First-principles data

Task: estimate the MS1 result for a Cr atom occupying a Zn lattice site (Cr_Zn) in wurtzite ZnS (P63mc) (12.5% Cr).
Answer: total magnetic moment per cell 4 Bohr magnetons and max. atomic spin moment ms 3.579 Bohr magnetons

Task: estimate the DFT (LDA) result for YZrSe3 (P21/m) (remark: doubtful: it includes the strain energy of another functional's geometry).
Answer: heat of formation -1.6 eV per atom

Task: estimate the DFT-r2SCAN result for the (010) surface of Ga5PAs3Sb (Cm) (4.0 Å film).
Answer: E_surf 0.5 J/m²

Q: What does SevenNet-l3i5 (machine-learned potential) give for Fe3Co3Ni (R3m) (remark: without LO-TO splitting)?
A: The top zone-centre optical mode is 357 cm^-1.